Calculated properties

| Formula | Space group | Case | Method | Remark | net spin within the atom's Voronoi cell [electrons] |
|---|---|---|---|---|---|
| diamond cubic Si | Fd-3m | interstitial Ta, charge +1, spin 1, about C3v symmetry, nucleus: Si with 4 Si at 2.34 to 2.35 Å, 4.54 Å from the atom with the most spin, mean of 6 alike | PBEsol on HSE06 geometries | the ground state is unsure; sensitive to the k-mesh | 0.007 |